## α-Si₃N₄
PBEsol results
electron effective mass: 0.69 electron masses
measured: Si3N4 (amorphous): electron mass = 0.5 m_e (film, approximate value)

## Sn₃N₄ (space group I4̄3d, #220)
PBE results
remark: doubtful: the gap is so narrow that the bands may be inverted
electron effective mass: 0.13 electron masses

## Li2NbVF6 (space group R3)
r2SCAN results
remark: doubtful
electron effective mass: 5.44 electron masses

## Ga4TeSe3 (space group P3m1), at 2 GPa
PBEsol+D3(BJ) results
remark: doubtful
electron effective mass: 0.08 electron masses

## Ga₄N₃Cl₃, 2D sheet, -2% uniaxial strain along the shortest lattice vector
PBE+D3(BJ) results
electron effective mass: 0.40 electron masses

## AgLiCl₂ (space group R3̄m, #166), uniaxial ε_[0001] = -3%, ε_⊥ = 0
PBEsol results
electron effective mass: 0.37 electron masses

## KLaPdO3 (space group C2/m), +1.6% biaxial strain in the (010) plane
PBE results
remark: doubtful
electron effective mass: 0.45 electron masses

## TiZrMg₂O₆ (space group Pmm2, #25)
PW91 results
electron effective mass: 0.49 electron masses

## TaNbO5 (space group Pm), +0.8% biaxial strain in the (001) plane
PBEsol results
remark: doubtful
electron effective mass: 0.45 electron masses

## HgZn2S3 (space group P3m1), -1% biaxial strain in the (0001) plane
PBEsol results
electron effective mass: 0.09 electron masses

## Zn₂HgMgS₄ (space group P3m1, #156)
PBEsol results
electron effective mass: 0.14 electron masses

## Zn₃Mg₂O₅ (space group I4̄m2, #119), uniaxial ε_[001] = +1.5%, ε_⊥ = 0
LDA results
electron effective mass: 0.22 electron masses

## WMo3S8 (space group Pmm2), -2.4% biaxial strain in the (010) plane
PBE+D3(BJ) results
remark: doubtful
electron effective mass: 0.67 electron masses

## Sr2ScTaO6 (space group C2/m)
PBE results
electron effective mass: 0.68 electron masses

## SnZrPb₂O₆ (space group Amm2, #38), (100) in-plane biaxial strain of -3%, no out-of-plane cell relaxation
r2SCAN results
electron effective mass: 0.34 electron masses

## CdZn2S2Se (space group P3m1), -2.4% biaxial strain in the (0001) plane
PBE+D3(BJ) results
electron effective mass: 0.13 electron masses